First-principles data

Within PBEsol+D3, Mg₃Hg₂Se₅ (I4̄m2, #119) (remark: without LO-TO splitting) is found to have a highest Γ-point phonon frequency of 323 cm^-1. Within r2SCAN+D3(BJ), ScSb₃STe₅ (Pm, #6) is found to have an electron effective mass of 0.32 m0. Within LDA, Ca₂HgPb (Fm3̄m, #225) (lattice fixed to that of Ca₂HgGe) is found to have a calculated electronic band gap of 0.0 eV. CoNi₂Ga₃ (P4/mmm, #123) (P = 6 GPa) was studied in r2SCAN, where its cell volume per atom equals 11 A^3/atom.